compound; functional; remark; result
Amm2 BaTiO₃ (010) deposited on F4̄3m InP (110); r²SCAN+rVV10; -; "work of separation (WoS) 1.14 J m-2; shortest interatomic distance across the interface 2.21 Å; interface dipole -1.87 eV"
P4mm BaTiO₃ (100) deposited on P6₃mc CdS (101̄0); r²SCAN+rVV10; -; "work of separation (WoS) 0.752 J m-2; shortest interatomic distance across the interface 2.22 Å; interface dipole -0.834 eV"
F4̄3m GaAs (110) deposited on P3₁21 Se (101̄0); r²SCAN+rVV10; -; "work of separation (WoS) 0.381 J m-2; shortest interatomic distance across the interface 2.42 Å; interface dipole 0.0851 eV"
I41/amd Mo2N(001) on I4/mmm Ba2HfS4(001); r²SCAN+rVV10; this method failed a lab check: work of separation; work of separation (WoS) 1.26 J m-2
Ta-ended Ta₂N (101̄1) with a K (110) overlayer; r²SCAN+rVV10; -; "interfacial cleavage energy 1.19 J m-2; min(W_sep, 2γ_metal) 0.265 J m-2; Young–Dupré contact angle 0 °; separation between the metal and substrate slabs 2.22 Å"
P4/mcc TaTe₄ (100) deposited on R3̄m SrZrN₂ (101̄4); r²SCAN+rVV10; this method failed a lab check: work of separation; work of separation (WoS) 0.571 J m-2
P4/mmm MnPt (110) deposited on F4̄3m ZnS (110); r²SCAN+rVV10; this method failed a lab check: work of separation; work of separation (WoS) 1.44 J m-2
P6₃/mmc Sm (0001) deposited on Fddd TiGe₂ (111); r²SCAN+rVV10; -; "work of separation (WoS) 2.93 J m-2; shortest interatomic distance across the interface 2.86 Å; junction contact potential -1.05 eV"
I4/mcm Mo₅Si₃ (100) deposited on Fm3̄m HfN (100); r²SCAN+rVV10; -; "work of separation (WoS) 3.21 J m-2; shortest interatomic distance across the interface 2.21 Å; junction contact potential 2.13 eV"
Fm3̄m ThSe (100) deposited on P3̄m1 SnS₂ (0001); r²SCAN+rVV10; this method failed a lab check: work of separation; work of separation (WoS) 1.96 J m-2
Fm3̄m NbN (100) deposited on Pnma PbCl₂ (001), coincidence cell 3; r²SCAN+rVV10; this method failed a lab check: work of separation; work of separation (WoS) 0.724 J m-2
Fd3̄m Pd₁₃Te₃ (100) deposited on Fm3̄m Cu (100), coincidence cell 3; r²SCAN+rVV10; -; "work of separation (WoS) 3.10 J m-2; shortest interatomic distance across the interface 2.45 Å; junction contact potential 0.161 eV"